Calculated properties

Crystal  Symmetry  Functional  Result
lanthanum protactinium nitride LaPaN3  C2/m, No. 12  HSE06  calculated smallest direct gap 0.91 eV
lithium copper bromide LiCuBr2  R-3m, No. 166  HSE06+D3  magnetic moment per atom 0.00 μB per atom